First-principles data

Compound & Space group & Case & Functional & Remark & Result \\
\hline
Sc2GaAlO6 & Cm & +0.75% uniaxial strain along [100] & PBEsol & - & volume 11 Å3/atom \\
Y2Zr3Al3 & Amm2 & +1% biaxial strain in the (010) plane & PBE & - & volume 23 Å3/atom \\
Ge3O8Zr & C222 & under biaxial strain of -3% in the (100) plane & PBE & - & effective mass of electrons 0.37 mₑ \\
Li4NbCo3O8 & R-3m & - & HSE06 & - & total magnetic moment per atom 0.6 μ_B/atom \\
BrH5K2Os & I4mm & - & SevenNet-l3i5 (machine-learned potential) & not the ground state; doubtful: it relaxed to a cell whose proportions differ from the given one's by over 8%; without LO-TO splitting & highest optical phonon frequency at Γ 2032 1/cm \\
Ge5Si3 & P3m1 & under biaxial strain of +0.5% in the (0001) plane & GFN1-xTB (tight binding) & without LO-TO splitting & highest optical phonon frequency at Γ 326 1/cm \\
NaNbO3 & Pm & - & SCAN & doubtful: it includes the strain energy of another functional's geometry & energy relative to the Pm-3m phase -10.59 meV/atom \\
GaInN2 & P3m1 & uniaxial strain ∥ [1-100]: +1.2% & PBE & - & strain energy 1.104 meV/atom; longitudinal stress in uniaxial tension (+) or compression (−) 2.221 GPa \\
AlAs4Ga5P2 & R3 & at p = 6 GPa & PBEsol & - & relative volume variation -6.663 % \\
AlN2Sc & P4/mmm & - & SCAN & - & orientationally averaged effective hole mass (harmonic average) 0.321 mₑ \\
Ge2S5Sb2 & Cm & under biaxial strain of -2% in the (001) plane & r2SCAN & - & maximum distance from S to its first-shell neighbors 3.260 Å; strain along the (001) plane normal 1.050 % \\
Al2AsSb & R3m & - & r2SCAN & - & θ_D from elastic constants 341.5 K \\